the reaction NH2NH* → NHNH* + H* on Ru(0001) precovered with 11.8 O per nm², 1.02 nm² cell / RPBE//rev-vdW-DF2 / intrinsic activation energy of the surface step, from the adsorbed reactant 1.69 eV / reverse reaction barrier with respect to separately adsorbed products 0.67 eV / ΔETS relative to the clean surface (gas-phase reference for both) 1.16 eV
cyclo[CH(SiCl₂)CHCHCHCH](ads) → C5H5(ads) + SiCl₂(ads) over Si-terminated CoSi₂ (111) / optB88-vdW//rev-vdW-DF2 (remark: the same calculation in rev-vdW-DF2 missed its lab check) / intrinsic activation energy of the surface step, from the adsorbed reactant 0.51 eV
reaction MoCp(CO)2* → MoCp(CO)* + CO* on Mo(110) / RPBE//rev-vdW-DF2 (remark: the top lies below the separated reactants or products) / intrinsic activation energy of the surface step, from the adsorbed reactant 0.90 eV
CHNH₂* dissociation to CNH₂* + H* over Si-terminated HfSi(210) (lattice constants b < c < a) / optB88-vdW//rev-vdW-DF2 (remark: the same calculation in rev-vdW-DF2 missed its lab check) / intrinsic activation energy of the surface step, from the adsorbed reactant 1.13 eV
*Al(C₂H₅)F₂ → *Al(C₂H₅)F + *F on Al₃Ti(110) (Al-terminated) / RPBE//rev-vdW-DF2 / intrinsic activation energy of the surface step, from the adsorbed reactant 0.51 eV / transition-state energy relative to the gas-phase reactant -0.63 eV
elementary step SiH₂Cl* + * → SiHCl* + H* on tetragonal WSi₂(112) with Si termination / r²SCAN+rVV10//rev-vdW-DF2 (remark: the same calculation in rev-vdW-DF2 missed its lab check) / intrinsic activation energy of the surface step, from the adsorbed reactant 0.57 eV
the reaction CH2NH* → CH2N* + H* on Al-terminated θ-CuAl2(001) / r²SCAN+rVV10//rev-vdW-DF2 (remark: the same calculation in rev-vdW-DF2 missed its lab check) / intrinsic activation energy of the surface step, from the adsorbed reactant 1.61 eV / transition-state energy relative to the gas-phase reactant -1.24 eV
elementary step SiBr₂Cl* + * → SiBr₂* + Cl* on tetragonal MoSi₂(112) with Si termination / r²SCAN+rVV10//rev-vdW-DF2 (remark: the same calculation in rev-vdW-DF2 missed its lab check; the saddle has no imaginary mode on a rigid slab) / intrinsic activation energy of the surface step, from the adsorbed reactant 0.28 eV
CCHCHCCC* → CCHCHC* + C2* on Al/Ir-terminated IrAl(110) / r²SCAN+rVV10//rev-vdW-DF2 (remark: the same calculation in rev-vdW-DF2 missed its lab check) / intrinsic activation energy of the surface step, from the adsorbed reactant 1.75 eV
the reaction SiH2F* → SiHF* + H* on Si-terminated Mo3Si(110) / rev-vdW-DF2 (remark: this method missed its lab check) / intrinsic activation energy of the surface step, from the adsorbed reactant 0.12 eV
*SiCl₂ → *SiCl + *Cl on TaSi₂(101̄2) (Si-terminated) / optB88-vdW//rev-vdW-DF2 (remark: the same calculation in rev-vdW-DF2 missed its lab check; the saddle is mainly another motion than the bond's breaking) / intrinsic activation energy of the surface step, from the adsorbed reactant 0.32 eV / transition-state energy relative to the gas-phase reactant -1.65 eV
Al(C₂H₅)₂Cl* → Al(C₂H₅)Cl* + C₂H₅* on Al/Rh-terminated RhAl(110) / rev-vdW-DF2 (remark: this method missed its lab check) / intrinsic activation energy of the surface step, from the adsorbed reactant 0.35 eV / transition-state energy relative to the gas-phase reactant -1.46 eV
formation of OH* and H* from adsorbed H₂O on (010)-oriented ScSi with Sc/Si surface termination (Miller indices for c < a < b) / RPBE//rev-vdW-DF2 / intrinsic activation energy of the surface step, from the adsorbed reactant 0.64 eV / transition-state energy relative to the gas-phase reactant 0.13 eV
reaction Rh(acac)3* → Rh(CH3C(O)CHC(CH2)O)(acac)2* + H* on Rh(111) precovered with 7.6 H per nm², 1.57 nm² cell, acac: acetylacetonate / optB88-vdW//rev-vdW-DF2 (remark: the same calculation in rev-vdW-DF2 missed its lab check on clean surfaces' barriers) / intrinsic activation energy of the surface step, from the adsorbed reactant 0.67 eV / ΔETS relative to the clean surface (gas-phase reference for both) 0.38 eV
elementary step SiH₃SiH₂SiH₂* → SiH₃SiH₂* + SiH₂* on Si-terminated IrSi(011) (b < a < c setting) / rev-vdW-DF2 (remark: this method missed its lab check; an adsorbate has partly split; a lower path, on which other bonds change too, may exist) / intrinsic activation energy of the surface step, from the adsorbed reactant 0.74 eV
elementary step *SiCH₂CHCH₂ → *CH₂CHCH₂ + *Si on the Ni/Si-terminated (111) facet of NiSi / RPBE//rev-vdW-DF2 (remark: a pose that displaces a surface atom is lower) / intrinsic activation energy of the surface step, from the adsorbed reactant 0.07 eV